Co₈Ir (#139) (pH: 0) was studied in RPBE, where its potential at which H adsorbs in RPBE equals 0.21 V and its electrosorption valency of H in RPBE equals 1.
Within RPBE, Cu3Au-type Pt₃Zn (pH: 0) is found to have a potential at which H adsorbs in RPBE of 0.18 V, an electrosorption valency of H in RPBE of 1, a potential at which OH adsorbs in RPBE of 0.93 V and an electrosorption valency of OH in RPBE of -1.